Formula	Space group	Case	Functional	Remark	Result	experiment
ZnTa2O6	P42/mnm	S substituting for O (site 1 of 2), 8.33% S	DD-PBE0+SOC	-	calculated widest gap in the density of states around E_F 3.856 eV; calculated ε(lowest unoccupied) − ε(highest occupied) 3.856 eV	undoped ZnTa2O6 (Pbcn): band gap 4.36 eV
BaAg2SiSe2Te2	C2	-	HSE06	-	calculated widest gap in the density of states around E_F 1.080 eV; calculated ε(lowest unoccupied) − ε(highest occupied) 1.080 eV	-
InGa2Al3P6	P1, triclinic	-	DD-RSH-CAM	-	calculated widest gap in the density of states around E_F 2.510 eV; calculated ε(lowest unoccupied) − ε(highest occupied) 2.510 eV	-
SrUSe2O8	P-1	F substituting for O (site 5 of 8), 1 in 16	MS1	doubtful	calculated widest gap in the density of states around E_F 1.210 eV	-
In4GaAlP6	P3m1, trigonal	As-on-P substitution (As_{P}) (site 4 of 6), 1 of 18 replaced	LDA	doubtful	calculated widest gap in the density of states around E_F 0.622 eV	-
Cd2ZnTe3	C2	Bi substituting for Cd (site 1 of 3), 8.33% Bi	r²SCAN	-	calculated widest gap in the density of states around E_F 1.188 eV; calculated ε(lowest unoccupied) − ε(highest occupied) 0.000 eV	-
SnSi2Ge3	Pmm2, orthorhombic	-	HSE06	-	calculated widest gap in the density of states around E_F 0.493 eV; calculated ε(lowest unoccupied) − ε(highest occupied) 0.493 eV	-
magnesium aluminum oxide spinel	-	-	HSE06	-	calculated widest gap in the density of states around E_F 7.179 eV; calculated ε(lowest unoccupied) − ε(highest occupied) 7.179 eV	-
Ba5Bi2O2	P4/mmm	-	r²SCAN	-	calculated widest gap in the density of states around E_F 0.525 eV; calculated ε(lowest unoccupied) − ε(highest occupied) 0.525 eV	-
Ga8NP7	R3	neutral P vacancy (site 3 of 3), 32-atom cell	HSE06	-	calculated widest gap in the density of states around E_F 0.514 eV; calculated ε(lowest unoccupied) − ε(highest occupied) 0.000 eV	-
Al4P3As	P-4m2, tetragonal	-	optB86b-vdW	-	calculated widest gap in the density of states around E_F 1.409 eV; calculated ε(lowest unoccupied) − ε(highest occupied) 1.409 eV	-
6H-ZnS	P63mc	Mo substituting for Zn (site 1 of 3), 1 in 18	revPBE0	doubtful	calculated widest gap in the density of states around E_F 2.186 eV	undoped ZnS (6H, P63mc): band gap 3.84 eV